Q: What does r²SCAN+rVV10 give for C12H6F2N2O4Zn (Fdd2, orthorhombic)?
A: The average Bader charge of Zn is 1.34 e, the average Bader charge of C is 0.56 e, the average Bader charge of O is -1.25 e, the average Bader charge of N is -1.34 e, the average Bader charge of H is 0.16 e and the average Bader charge of F is -0.69 e.

Task: estimate the DFT-r2SCAN result for Li2Sc2ZrSe6 (C2/m).
Answer: average Bader charge of Li 0.91 e, average Bader charge of Sc 1.80 e, average Bader charge of Zr 2.08 e and average Bader charge of Se -1.25 e

Q: What does r²SCAN+U give for CaCu3(P2O7)2 (P21/c, monoclinic)?
A: The average Bader charge of Ca is 1.71 e, the average Bader charge of Cu is 1.36 e, the average Bader charge of P is 3.88 e and the average Bader charge of O is -1.52 e.

Task: estimate the r²SCAN+rVV10 result for NaBiSn2Br8 (P2/m, monoclinic).
Answer: average Bader charge of Na 0.88 e, average Bader charge of Bi 1.53 e, average Bader charge of Sn 1.22 e and average Bader charge of Br -0.61 e